First-principles data

| compound | symmetry | case | method | result | experimental value |
|---|---|---|---|---|---|
| Ti4CdN3 | P6_3/mmc, #194 | - | r2SCAN | theoretical density 6.08 g/cm³; E_compound − E_competing phases 24 meV atom⁻¹; E_coh 5.80 eV atom⁻¹; density of states at the Fermi level 0.55 per eV per atom | - |
| Ga5Mn2Hf | I4/mmm, #139 | - | r2SCAN | theoretical density 8.66 g/cm³; E_compound − E_competing phases 7 meV atom⁻¹; E_coh 3.69 eV atom⁻¹; density of states at the Fermi level 0.32 per eV per atom | - |
| tetragonal AgTmTe2 | - | - | r2SCAN+rVV10 | theoretical density 7.76 g/cm³; E_compound − E_competing phases 2 meV atom⁻¹ | density 7.78 g/cm³ (tetragonal, AgGdTe2 type, X-ray) |
| Zr4AuIn3 | P4/mmm | - | r2SCAN | theoretical density 8.83 g/cm³; E_compound − E_competing phases 9 meV atom⁻¹; E_coh 4.64 eV atom⁻¹; density of states at the Fermi level 0.57 per eV per atom | - |
| Nb2MgO6 | P2_1/c, #14 | - | r2SCAN | theoretical density 4.91 g/cm³; E_compound − E_competing phases 28 meV atom⁻¹; E_coh 6.48 eV atom⁻¹ | Nb2MgO6 (magnocolumbite, Pbcn): density 4.99 g/cm³ |
| GaPt5Ti | P4/mmm, #123 | - | r2SCAN | theoretical density 16.53 g/cm³; E_compound − E_competing phases -10 meV atom⁻¹; E_coh 5.93 eV atom⁻¹; density of states at the Fermi level 0.34 per eV per atom | - |
| Ga2Sc3Ge3 | Cmcm, #63 | - | r2SCAN | theoretical density 5.59 g/cm³; E_compound − E_competing phases 67 meV atom⁻¹; E_coh 4.30 eV atom⁻¹; density of states at the Fermi level 0.35 per eV per atom | - |
| Bi3InSe6 | R3m | - | r2SCAN+rVV10 | theoretical density 7.18 g/cm³; E_compound − E_competing phases 4 meV atom⁻¹; E_coh 3.14 eV atom⁻¹ | - |
| Ta3Ti2B6 | Amm2, #38 | - | r2SCAN | theoretical density 10.24 g/cm³; E_compound − E_competing phases 7 meV atom⁻¹; E_coh 7.36 eV atom⁻¹; density of states at the Fermi level 0.19 per eV per atom | - |
| ZrHfGe4 | Amm2, #38 | - | r2SCAN | theoretical density 8.60 g/cm³; E_compound − E_competing phases -1 meV atom⁻¹; E_coh 5.15 eV atom⁻¹; density of states at the Fermi level 0.27 per eV per atom | - |
| Sc5Rh4Ge10 | P4/mbm | - | r2SCAN | theoretical density 6.77 g/cm³; E_compound − E_competing phases 21 meV atom⁻¹; E_coh 4.99 eV atom⁻¹; density of states at the Fermi level 0.39 per eV per atom | - |
| Hf4SiN3 | P63/mmc | - | r2SCAN | theoretical density 12.35 g/cm³; E_compound − E_competing phases 126 meV atom⁻¹; E_coh 7.09 eV atom⁻¹; density of states at the Fermi level 0.35 per eV per atom | - |
| FeSi2 | Cmce | - | r2SCAN+rVV10 | theoretical density 5.10 g/cm³; E_compound − E_competing phases -104 meV atom⁻¹; E_coh 5.16 eV atom⁻¹ | density 4.93 g/cm³ (298 K, pycnometric) |
| Nb8ScLu7C16 | P-1, #2 | non-spin-polarized | r2SCAN | theoretical density 9.21 g/cm³; E_coh 7.17 eV atom⁻¹; density of states at the Fermi level 0.144 per eV per atom | - |
| cinnabar HgTe | - | - | r2SCAN | theoretical density 8.32 g/cm³; E_compound − E_competing phases 34 meV atom⁻¹; E_coh 1.53 eV atom⁻¹ | HgTe (F-43m): density 8.17 g/cm³, cohesive energy 1.65 eV per atom |
| AuZn15Sn16Sb32 | P-4 | no spin | HSEsol | theoretical density 5.86 g/cm³ | - |